DFT-r2SCAN predicts that a periodically ordered alloy containing 1 Mg_Ga per 8 Ga lattice sites in gallium arsenide (GaAs) (F$\bar{4}$3m, No. 216) (neutral Ga7MgAs8 cell of symmetry F-43m, in tension along [111], other stresses relaxed) has a true stress at 1% tensile strain of 0.95 GPa, a true stress at 2.5% tensile strain of 2.44 GPa, a true stress at 5% tensile strain of 4.84 GPa, a true stress at 7.5% tensile strain of 7.28 GPa, a true stress at 10% tensile strain of 9.33 GPa and a true stress at 12.5% tensile strain of 10.9 GPa. DFT-r2SCAN gives Co (P6$_{3}$/mmc, No. 194) (under a constant hydrostatic pressure of 8 GPa, in tension along [2-1-10], other stresses relaxed, stress and strain counted from the hydrostatic state) a true stress at 1% tensile strain of 2.05 GPa, a true stress at 1.75% tensile strain of 3.27 GPa, a true stress at 2.1% tensile strain of 3.83 GPa, a true stress at 2.5% tensile strain of 4.29 GPa, a true stress at 3.1% tensile strain of 4.90 GPa and a true stress at 3.8% tensile strain of 5.12 GPa. RPBE predicts that W (Im$\bar{3}$m, No. 229) (in uniaxial strain normal to (110), lateral lattice held) has a true stress at 18% tensile strain of 45.8 GPa and a true stress at 21% tensile strain of 48.1 GPa. RPBE gives aluminum arsenide (AlAs) (F$\bar{4}$3m, No. 216) (in tension along [110], other stresses relaxed) a true stress at 30% tensile strain of 12.9 GPa. DFT-PBEsol predicts that HfO2 (P21/c) (baddeleyite structure, axes a < b < c, β = 100°, in tension along [100], other stresses relaxed) has a true stress at 1% tensile strain of 2.30 GPa, a true stress at 2.5% tensile strain of 5.91 GPa, a true stress at 5% tensile strain of 12.2 GPa, a true stress at 7.5% tensile strain of 18.2 GPa, a true stress at 8.8% tensile strain of 21.1 GPa and a true stress at 10% tensile strain of 23.9 GPa. DFT-PBEsol predicts that the Al-Sc compound Al$_{3}$Sc (Pm$\bar{3}$m, No. 221) (L12 structure, in tension along [100], other stresses relaxed) (remark: past the first instability in r2SCAN) has a true stress at 30% tensile strain of 18.4 GPa, a true stress at 32.5% tensile strain of 18.2 GPa and a true stress at 35% tensile strain of 17.9 GPa. RPBE gives ruthenium silicide (RuSi) (Pm$\bar{3}$m, No. 221) (in tension along [110], other stresses relaxed) (remark: past the first instability in r2SCAN) a true stress at 22.5% tensile strain of 28.7 GPa, a true stress at 25% tensile strain of 28.7 GPa, a true stress at 27.5% tensile strain of 28.4 GPa and a true stress at 30% tensile strain of 27.9 GPa. DFT-PBEsol gives Ru (P63/mmc) (under a constant hydrostatic tension of 2 GPa, in tension along [0001], other stresses relaxed, stress and strain counted from the hydrostatic state) (remark: past the first instability in r2SCAN) a true stress at 22.5% tensile strain of 51.9 GPa. DFT-PBEsol predicts that Mo (Im$\bar{3}$m, No. 229) (in tension along [110], other stresses relaxed) (remark: past the first instability in r2SCAN) has a true stress at 22.5% tensile strain of 41.8 GPa, a true stress at 25% tensile strain of 43.3 GPa, a true stress at 27.5% tensile strain of 44.3 GPa, a true stress at 30% tensile strain of 44.8 GPa, a true stress at 32.5% tensile strain of 44.9 GPa and a true stress at 35% tensile strain of 44.6 GPa. RPBE predicts that Ta (Im$\bar{3}$m, No. 229) (in tension along [110], other stresses relaxed) (remark: past the first instability in r2SCAN) has a true stress at 40% tensile strain of 31.1 GPa. DFT-r2SCAN predicts that Ge (Fd-3m) (in tension along [221], other stresses relaxed) has a true stress at 1% tensile strain of 1.43 GPa, a true stress at 2.5% tensile strain of 3.46 GPa, a true stress at 5% tensile strain of 6.31 GPa, a true stress at 7.5% tensile strain of 8.80 GPa, a true stress at 10% tensile strain of 10.8 GPa and a true stress at 12.5% tensile strain of 12.3 GPa. RPBE predicts that cobalt silicide (CoSi$_{2}$) (Fm$\bar{3}$m, No. 225) (fluorite-type structure, in tension along [111], other stresses relaxed) (remark: past the first instability in r2SCAN) has a true stress at 25% tensile strain of 29.0 GPa, a true stress at 27.5% tensile strain of 30.3 GPa, a true stress at 30% tensile strain of 31.0 GPa, a true stress at 32.5% tensile strain of 30.9 GPa and a true stress at 35% tensile strain of 30.3 GPa.